DFT results

## Al2GaP3 (I-4m2, #119), pressurized to 2 GPa
DFT (r2SCAN) results
volumetric change: -2.088 %

## AlGaB2N4 (R3m, #160), pressurized to 10 GPa
DFT (r2SCAN) results
volumetric change: -3.583 %

## 1T-HfTe2 (P-3m1), at 1.5 GPa
r2SCAN+D3(BJ) results
volumetric change: -5.096 %

## IrLa2Ca (R3m, #160), pressurized to 6 GPa
DFT (r2SCAN) results
volumetric change: -17.84 %